Simulation summary

HSE06 on r2SCAN geometries gives the P-4m2 phase of Si3Ge with cadmium substituted for 2.08% of its silicon atoms (7.5×10²⁰ dopants per cm³) (ordered alloy, periodic array of neutral dopants, site beside 2 Si and 2 Ge, at the undoped r2SCAN lattice, site symmetry mm2, no spin-orbit coupling) (remark: not checked against measurements; another form is close in energy, and other methods may prefer it) a shift on doping of the lowest level into which the valence band edge splits of -0.662 eV, a spectral weight of the lowest level into which the valence band edge splits of 12 %, a shift on doping of the second-lowest level into which the valence band edge splits of -0.524 eV, a spectral weight of the second-lowest level into which the valence band edge splits of 16 %, a shift on doping of the third-lowest level into which the valence band edge splits of 0.347 eV and a spectral weight of the third-lowest level into which the valence band edge splits of 37 %.
r2SCAN ΔSCF on HSE06 geometries predicts that a Ga atom (bonded to 3 O at 1.83 to 1.88 Å and 1 N at 1.87 Å; bonded to the added N; 1.0 Å into the amorphous In3GaZn2O8 from the interface) at N on O's site with added H (charge 0; 0.9 Å into the amorphous In3GaZn2O8 from the interface) in a stack of amorphous In3GaZn2O8 with an amorphous HfO2 overlayer (remark: atoms' shifts narrowly missed their lab check; one small model of the interface) has a core-level Ga 2p binding-energy shift (relative to the same atom without the defect) of -0.11 eV.